HSE06 on r2SCAN geometries gives an In atom (neighbours O at 2.09, 2.09, 2.21 and 2.27 Å; nearest metal In at 3.10 Å; 1.9 Å from the defect) with the most spin in its sphere at an O vacancy (charge +1; the missing O was bonded to 2 In and 1 Zn; nearest metals In at 1.9 Å, In at 2.2 Å, Zn at 2.5 Å, Ga at 3.4 Å and Ga at 3.6 Å) in amorphous form of InGaZnO4 (remark: not checked against measurements; a learned potential made the glass; this method's Ga and In couplings were 30 to 70% too small in two measured radicals; the isotropic part lacks core polarization; this form is never the stable one in HSE06) an isotropic hyperfine parameter a for In-115 of 3733 MHz, an A_min(¹¹⁵In) (hyperfine principal value of smallest magnitude) of 3651 MHz, a principal ¹¹⁵In hyperfine coupling constant of intermediate magnitude of 3660 MHz and a strongest principal hyperfine coupling to the indium-115 nucleus of 3887 MHz. LAK on r2SCAN geometries gives a Zn atom (bonded to 4 O; to 3 O without the defect; 2.53 Å from the defect) at interstitial H (charge -1; as a hydroxyl; nearest metals Zn at 2.2 Å, In at 2.4 Å, Zn at 2.5 Å, In at 2.6 Å and Zn at 2.6 Å) in amorphous In-Zn oxide (In:Zn = 1:3) (remark: such values missed their lab check; a learned potential made the glass; it may ionize in a larger cell; metals trap two of the electrons, and in HSE06 such forms are almost never as stable as charge +1; includes a lasting rearrangement of the glass) a C_Q(⁶⁷Zn) of -25.1 MHz. PBE0-D3(BJ)//ωB97X-D3(BJ) predicts that the reaction WOF2(g) + e⁻ → WOF⁺(g) + F(g) + 2e⁻ (remark: not checked against measurements) has a thermochemical threshold at 0 K of 14.71 eV. optB88-vdW//rev-vdW-DF2 gives Al(N(CH3)2)2(acac)* → Al(N(CH3)2)(acac)* + N(CH3)2* on the Al/Co-terminated CoAl(110) surface (acac: acetylacetonate) (remark: this method puts whole depositions too far uphill) a ΔrE for separately adsorbed species of -0.21 eV. DFT (r2SCAN) gives interstitial O in a stack of orthorhombic Hf0.5Zr0.5O2 between TiN(111) electrodes (2.6 Å inside the electrode from interface 1, 6.3×10¹³ per cm²) (remark: one site in one model; only metastable here) a nearest-neighbour distance of the O atom (O–Ti) of 1.9 Å and a net atomic charge of O from Bader analysis of -1.19 e. r2SCAN + Boltzmann transport with a constant relaxation time gives LaAl2Ge2 (P-3m1) (at the r2SCAN equilibrium geometry) (remark: this method missed its lab check on Hall coefficients for a constant mean free path; so anisotropic that a polycrystal's value can lie far from the mean) an ordinary Hall coefficient R0 at 295 K in a weak field parallel to a (negative for electron-like carriers) of -2.33 ×10⁻¹⁰ m³/C, a low-field ordinary Hall coefficient RH at 295 K for B ∥ c of -1.67 ×10⁻¹⁰ m³/C and a directionally averaged low-field Hall coefficient R0 at T = 295 K of -2.11 ×10⁻¹⁰ m³/C. RPBE gives YCo2Si2 (I4/mmm) (remark: not checked against measurements) a SF, summed over both spins of 21.3 Å⁻², a ⟨vF⟩ of 4.21 ×10⁵ m/s and a DOS at EF of 0.557 states/(eV atom). PBEsol ΔSCF on r2SCAN geometries predicts that the gallium vacancy in gallium(III) nitride (charge -3, atom: N with 3 Ga at 1.84 to 1.85 Å, 2.1 Å from the defect) (remark: such values missed their lab check) has a N 1s XPS chemical shift relative to the defect-free host of -2.47 eV. harmonic transition-state theory on rev-vdW-DF2 predicts that the elementary step H2O* + I* → HI* + OH* on Cu(111) (remark: this method missed its lab check on barriers) has a log₁₀(k1/s⁻¹), forward step, per site with θ = 1 for each adsorbed reactant, T = 200 °C of -4.1, a log₁₀(k1/s⁻¹), forward step, per site with θ = 1 for each adsorbed reactant, T = 300 °C of -1.2, a log₁₀(k1/s⁻¹), forward step, per site with θ = 1 for each adsorbed reactant, T = 400 °C of 0.8 and a log10 of the reverse rate constant in s⁻¹ at 300 °C, per site at unit coverages of 12.2. HSE06 ΔSCF on r2SCAN geometries predicts that nitrogen in an interstitial position in monoclinic hafnium dioxide (charge +3, atom: Hf with 7 O at 1.99 to 2.30 Å and 1 N at 2.67 Å, 2.7 Å from the defect) (remark: such values missed their lab check, which had only other elements; the frozen core may make Hf's shifts 10 to 20% too large) has a Hf 4f XPS chemical shift relative to the defect-free host of 1.09 eV. DFT (r2SCAN) predicts that m-phase ZrO2 (P21/c), uncompensated V_O site fraction 3.12% (in its most stable orientation for a coherent match to the (001) plane of the polar polymorph under -2% biaxial strain, Zr32O62 supercell) (remark: not checked against measurements) has a smallest of the three pseudocubic lattice parameters of 4.972 Å, an intermediate edge length of the pseudocubic cell of 5.177 Å and a maximum pseudocubic lattice parameter of 5.390 Å. DFT (PBEsol) predicts that the band of the O-H stretch of OH bonded to Si (3 modes per cell) at the reacting site before the step O-H* + Si(nPr)(OMe)3 → O-Si(nPr)(OMe)2* + MeOH on α-cristobalite SiO2(101) with 4.9 single silanols per nm² (1.6 nm² cell) has an avg. bond length (stretching bonds) of 0.979 Å. DFT (r2SCAN) predicts that Ag solute atom at an Zr lattice site near the I2 SF on (0001) of zirconium (P63/mmc) (remark: not checked against measurements) has a ΔE_seg (site adjacent to the fault plane, nearest position, negative = segregation favored) of -0.064 eV and an E_seg at the most stable site near the fault, negative for binding of -0.174 eV. ωB97X-D3(BJ) predicts that gaseous S2F10 (name: disulfur decafluoride) has a shortest bond distance r(S–F) of 1.570 Å, a longest bonded S–F distance of 1.582 Å and a sulfur–sulfur distance of 2.271 Å. transition-state theory on optB88-vdW//r2SCAN+rVV10 predicts that the reaction SiMe3(NMe2) → SiMe3* + NMe2* (SiMe3(NMe2) = (dimethylamino)trimethylsilane) on clean CoSi2(111) surface with Si-Co-Si trilayer termination (1.10 nm² surface unit cell, gas-phase pressure of 10 Pa) (remark: r2SCAN+rVV10 missed its lab check on sticking probabilities; with estimated vibrations) has a base-10 logarithm of the unimolecular rate constant from the adsorbed state in s⁻¹ at 250 °C of 3.1. DFT (LDA) predicts that monoclinic (P21/c) ZrO2 with Zn on 9.38% of the cation sites and compensating vacancies on 4.69% of the O sites (stress-free, one quasi-random Zr29Zn3O61 cell) (remark: not checked against measurements) has a mean electronic dielectric constant of 5.15. scalar-relativistic CCSD(T) gives a two-atom system of uncharged F and Ta in free space (lowest electronic state found, head-on collision, vs. center-of-mass energy) (remark: not checked against measurements) a r_min at 300 eV of 0.691 Å, a r_min at 1000 eV of 0.4918 Å and a r_min at 3000 eV of 0.3365 Å. rev-vdW-DF2 on r2SCAN+rVV10 geometries predicts that the reaction Si-CH3 + NH3 → Si-NH2 + CH4 of one molecule with one Si-CH3 bond in OSG (SiCOH) with one methyl group per Si atom (modeled as Si22C22O33H66) (single site chosen for a low-energy transition state: bond length 1.84 Å, Si under attack with 3 O and 1 C neighbors, departing C with 3 H and 1 Si neighbors and angles to the bond of 111°, 111° and 112°) (remark: barely checked against measurements; the glass is a bond-switching model; probably about 0.2 eV too low, to judge by coupled cluster on molecules) has a barrier height ΔE‡ relative to the infinitely separated molecule and glass of 1.62 eV and an activation energy relative to the molecule's lowest-energy state next to the bond of 1.86 eV. optB88-vdW//rev-vdW-DF2 predicts that CO adsorbed on Ru/Si-terminated CsCl-type RuSi(110) (cell cross-section 0.97 nm^2) (remark: not checked against measurements) has an E_ads per adsorbate at 1.0 nm⁻² (average, negative = bound) of -1.72 eV, an E_ads per adsorbate at 4.1 nm⁻² (average, negative = bound) of -1.67 eV, an E_ads per adsorbate at 6.2 nm⁻² (average, negative = bound) of -1.60 eV, an E_ads per adsorbate at 8.2 nm⁻² (average, negative = bound) of -1.52 eV, an E_ads per adsorbate at 9.3 nm⁻² (average, negative = bound) of -1.37 eV and an E_ads per adsorbate at 10.3 nm⁻² (average, negative = bound) of -1.23 eV. CCSD(T)//PBE0-D3(BJ) gives the gas-phase reaction SnF4 + H2S → SnF3(SH) + HF (remark: not checked against measurements; the barrier from the reactants' complex may be much higher) a ΔH‡ (298 K), one step, relative to separated reactants of 18.9 kJ/mol. r2SCAN+rVV10 gives one triplet O2 molecule in amorphous Si2N2O network (most favorable site in one cell, center to nearest glass atom 2.31 Å before insertion, shortest contact after insertion 2.48 Å for O–O, no thermal motion) (remark: a learned potential made the glass; the search can miss sites where the gas takes an electron or reacts) a highest harmonic vibrational wavenumber of the guest in the rigid glass of 1590 cm-1, a 2nd highest guest harmonic frequency in the frozen-host approximation of 270 cm-1, a 3rd highest harmonic frequency of the guest (host atoms fixed) of 230 cm-1, a 4th highest harmonic normal-mode frequency of the gas species with the glass network fixed of 180 cm-1, a 5th highest harmonic normal-mode frequency of the gas species with the glass network fixed of 160 cm-1 and a 6th highest harmonic normal-mode frequency of the gas species with the glass network fixed of 60 cm-1. rev-vdW-DF2//r2SCAN+rVV10 predicts that Co(CO)3(NO) on OH/H-terminated Si(100)-(2×1), one of each per dimer, with the OH groups all on one side of the dimer row (coverage 0.85 per nm², reacted: CoC3HNO4 (with H from the surface, on Si)) (remark: not checked against measurements; other products may be lower) has a reactive adsorption energy relative to the gas-phase molecule (negative = exothermic) of -1.55 eV. scalar-relativistic r2SCAN gives a two-atom system of uncharged Se and Au in free space (ΔE = E_pair − ΣE_atom, lowest electronic state identified) (remark: not checked against measurements) an E_int at R = 0.8 Å of 574.3 eV, an E_int at R = 0.9 Å of 353.2 eV, an E_int at R = 1 Å of 218.8 eV, an E_int at R = 1.1 Å of 135.3 eV, an E_int at R = 1.2 Å of 83.86 eV and an E_int at R = 1.3 Å of 51.86 eV. DFT (PBEsol) gives molybdenum (Im-3m) (under uniaxial tension along [110], all other stress components relaxed) (remark: not checked against measurements; in r2SCAN an instability sets in before the peak) a nominal tensile strain at the stress maximum of 32.5 %. DFT (r2SCAN) predicts that interstitial hydrogen in amorphous Ga2O3 (charge +1, hydroxyl O bonded to Ga at 1.96, 2.05 and 2.14 Å, next O at 1.7 Å from H) (remark: a learned potential made the glass; this method's wavenumbers just missed their lab check) has a calculated harmonic O-H stretch frequency of 3175 cm-1, an O-H bond length of 0.992 Å and a q_Bader(H) of 0.62 e. optB88-vdW//rev-vdW-DF2 gives N2H4* dissociation to NH2NH* and H* on the Ru(0001) surface with 1.3 preadsorbed EtCp ligands per nm² (cell cross-section 1.59 nm^2) (remark: the same calculation in rev-vdW-DF2 missed its lab check on clean surfaces' barriers; the clean surface's cell may differ in width) a transition-state energy relative to that on the clean surface, both referenced to the gas phase of 0.26 eV. harmonic transition-state theory on rev-vdW-DF2 gives RhCl(PF3)* → RhCl* + PF3* on Rh(111) precovered with 6.0 N atoms/nm² (cell cross-section 1.01 nm^2) (remark: this method missed its lab check on clean surfaces' barriers; the layer rearranges into a lower form than its reference; the layer has a lower arrangement that the search missed) a log10 of the reverse rate constant in s⁻¹ at 300 °C, per site at unit coverages of 1.4. transition-state theory on rev-vdW-DF2//r2SCAN+rVV10 gives MoO2Cl2 adsorbed on a full inhibitor layer of acetic acid (bound by AcOH + NH2* → C2H3O2* + NH3; 4.3 per nm²) on a-Si3N4 with an areal density of 4.3 per nm² for NH2 and 4.3 per nm² for NH (1.16 nm² surface unit cell, gas-phase pressure of 10 Pa) (remark: not checked against measurements; one patch of a glass that a learned potential made; the slab has a lower form; with estimated vibrations) a log10 of the equilibrium fractional coverage by the intact molecule at 400 °C, ignoring reactions of -7.2. ωB97X-D3(BJ) predicts that an intermediate of the gas-phase ligand exchange Mo(N(CH3)2)4 + SiH2Cl2 → Mo(N(CH3)2)3Cl + SiH2ClN(CH3)2 (singlet, with both the old and the new bonds, off the path) has an entropy relative to the separated reactants at 298 K and 1 bar of -190.4 J/(mol K) and a q_Hirshfeld (first reactant fragment) of 0.25 e. r2SCAN+rVV10 gives rutile TiO2 (P21/c structure, constrained to the RhO2 lattice in the (101) film plane) (remark: not checked against measurements) a theoretical band gap Eg of 2.2 eV. transition-state theory on r2SCAN-D4//PBE0-D3(BJ) with Lindemann falloff gives the gas-phase reaction CH3C(CH2)OH → CH3CCH + H2O (remark: the same calculation in ωB97M-V missed its lab check on main-group rates) a log10 of the rate constant in s⁻¹ at 300 °C in 100 Pa of N2 of -15.6. ωB97M-V//ωB97X-D3(BJ) gives WOCl4 + H2 → WH(OH)Cl4 (addition, gas phase) (remark: not checked against measurements) an enthalpy of activation at 298 K (singlet pathway, from separated reactants) of 201.0 kJ/mol.